First-principles data

When a neutral missing O atom (site 2 of 4) in Ti8Li3O16 (space group No. 115) (supercell size: 27 atoms) is calculated with PBEsol, the average outward movement of the atoms coordinating the defect site is 0.040 Å and the maximum host-atom displacement is 0.054 Å.

We ran PBEsol on ordered FeSn0.5Ge0.5 (space group No. 187) and found that its length of lattice vector a is 5.057 Å, its unit-cell edge length c is 8.362 Å, its mass per unit volume is 8.152 g/cc, its average nearest-neighbor distance ⟨dNN⟩ is 2.488 Å and its mean Ge–neighbor distance (6 nearest neighbors) is 2.523 Å.

When B2 LiMg(110) (space group No. 221) (9.7 Å thick film) is calculated with PBEsol, the average nearest-neighbor distance ⟨dNN⟩ is 2.953 Å, the film thickness t from the outermost nuclear positions is 7.744 Å and the shortest interatomic distance d_min is 2.938 Å.

When AlCoNi (space group No. 216) is calculated with PBE, the mean atomic volume is 14 A^3/atom.